Ta₂Co₉Ga (space group P-3m1, no. 164); r2SCAN; ρ_calc 11.35 g/cm³; cohesive energy 5.13 eV per atom; density of states at the Fermi energy 0.558 per eV per atom
ScFe₂Co₄Pt₉ (space group P4/mmm, no. 123); r2SCAN; ρ_calc 15.75 g/cm³; E_compound − E_competing phases 53 meV per atom; cohesive energy 5.62 eV per atom; density of states at the Fermi energy 0.66 per eV per atom
CoTi₇N₈ (space group Fm-3m, no. 225); r2SCAN; ρ_calc 5.56 g/cm³; E_compound − E_competing phases 42 meV per atom; cohesive energy 6.44 eV per atom; density of states at the Fermi energy 0.37 per eV per atom
Cu₆NbO₈ (space group I422, no. 97); r2SCAN; ρ_calc 5.25 g/cm³; E_compound − E_competing phases 122 meV per atom; cohesive energy 4.62 eV per atom; density of states at the Fermi energy 0.32 per eV per atom
Mn₂CoAlC (space group P4/mmm, no. 123); r2SCAN; ρ_calc 5.91 g/cm³; E_compound − E_competing phases 138 meV per atom; cohesive energy 4.60 eV per atom; density of states at the Fermi energy 0.55 per eV per atom
BaSr₉Be₄Ti₂N₁₂ (space group P2₁/m, no. 11); r2SCAN; ρ_calc 4.34 g/cm³; E_compound − E_competing phases 23 meV per atom; cohesive energy 4.72 eV per atom
Be₃BN₃ (space group R3m, no. 160); r2SCAN; ρ_calc 2.90 g/cm³; E_compound − E_competing phases 163 meV per atom; cohesive energy 5.65 eV per atom
Ti₃NbGaGe₇ (space group Pmm2, no. 25); r2SCAN; ρ_calc 7.00 g/cm³; E_compound − E_competing phases 36 meV per atom; cohesive energy 4.60 eV per atom; density of states at the Fermi energy 0.26 per eV per atom